Calculated properties

Within M06-SX, a neutral Au-site vacancy (V_Au) in Rb3K2AuBi2 (space group R-3m, no. 166) (32-atom supercell) (remark: doubtful) is found to have a calculated widest gap near the Fermi level of 0.509 eV and a calculated gap between filled and empty levels of 0.509 eV.
Co substituting for Cu in AuCuSi (space group F-43m) (1 in 8) was studied in HSE12s, where its density of states within about 0.4 eV of the Fermi level equals 0.308 states/eV per atom.
Within HSE06 hybrid DFT, a (100)-oriented surface of BaCuCrAs2 (space group I-4m2, no. 119) (4.1-Å-thick slab) is found to have a largest spin moment on one atom of 3.408 μB.
A neutral Zn-site vacancy (V_Zn) in ordered Mg0.75Zn0.25O (space group Imm2, no. 44) (32-atom supercell) was studied in ωB97X (remark: doubtful: the moment doesn't fit the electron count, so bands are partly filled on this k-mesh), where its calculated widest gap near the Fermi level equals 3.697 eV, its calculated gap between filled and empty levels equals 0.000 eV, its net spin moment of the cell equals 1.25 μB and its largest spin moment on one atom equals 0.477 μB.
Within HSE06 hybrid DFT, the (101) surface of Nb4CoAs (space group P4/mcc) (7.8 Å film) is found to have a calculated band gap of 0.00 eV.
Within r2SCAN meta-GGA, In2Al5P3Sb4 (space group R3m, no. 160) is found to have a formation energy of -0.32 eV/atom.
Within HSE06 hybrid DFT, a neutral Ru-site vacancy (V_Ru) (site 1 of 3) in Ru5CoAl6 (space group P4/mmm, no. 123) (24-atom supercell) is found to have a density of states within about 0.4 eV of the Fermi level of 0.490 states/eV per atom.
A (110)-oriented surface of CrTaC2 (space group P4/mmm, no. 123) (6.5-Å-thick slab) was studied in HSE06 hybrid DFT (remark: doubtful), where its work function equals 4.35 eV.